Computed values

SeO2 (space group Cc) by r2SCAN0 => calculated min. direct gap 5.779 eV